{"formula": "Ga1.9Al0.1Se3", "sg": "Cc", "case": "random alloy", "xc": "r²SCAN", "mixing energy [meV atom⁻¹]": 0.3, "enthalpic interaction parameter [eV per shared site]": 0.016, "mass per unit volume [g/cm3]": 4.91, "excess volume relative to Vegard's law [%]": -0.3}